Simulation summary

Formula; Symmetry; System; Method; Result; expt.
orthorhombic KCdScTe₃; Cmcm; -; DFT-PBEsol; net spin moment 0.00 μB per atom; -
skutterudite cobalt triarsenide; -; -; DFT (r2SCAN); "ρ 6.83 g/cm^3; energy relative to the most stable decomposition products -77 meV per atom; cohesive energy per atom 3.62 eV per atom"; density = 6.73 g/cm³ (skutterudite)
tetragonal MgInBiH; P4/nmm; -; DFT (r2SCAN); "ρ 7.11 g/cm^3; energy relative to the most stable decomposition products 117 meV per atom; cohesive energy per atom 2.26 eV per atom; density of states at the Fermi level 0.27 per eV per atom"; -
rhombohedral CuPSe₃; R3̄; -; DFT-PBEsol; atomic volume 21.3 A^3/atom; -
AuCrSeS; R3m; -; r2SCAN+rVV10; atomic volume 20.4 A^3/atom; -
orthorhombic Na₂CuP; Cmcm; -; r2SCAN, of the electrons alone; "RI 2.957; Δn 1.099"; -
silicane (SiH); P3̄m1; -; DFT (r2SCAN); "ρ 1.39 g/cm^3; energy relative to the most stable decomposition products 38 meV per atom; cohesive energy per atom 3.47 eV per atom"; -
rhombohedral Na₄SrP₂; R3̄m; -; r2SCAN+rVV10; "ρ 2.44 g/cm^3; energy relative to the most stable decomposition products 40 meV per atom; cohesive energy per atom 2.59 eV per atom"; -
tetragonal Li₄FeSb₂; P4₁22; double counting: following, kelvin: 600; PBEsol+DMFT at 600 K, paramagnetic; "E_g (DMFT, paramagnetic) 0.2 eV; largest dynamically screened local magnetic moment along a single axis in the paramagnetic phase (DMFT) 3.8 Bohr magnetons; largest unscreened (instantaneous) local moment along one axis within DMFT 3.81 Bohr magnetons"; -
tetragonal CdInAlTe₄; I4̄; -; r2SCAN+rVV10, averaged at 300 K; avg. m_h* 0.53 m0; -
Nb3Re; Fm-3m; -; DFT (r2SCAN); formation energy per atom -0.23 eV per atom; -
orthorhombic ordered BaSe₁.₅S₀.₅; Fmm2; -; r2SCAN+rVV10; energy relative to the most stable decomposition products 29 meV per atom; -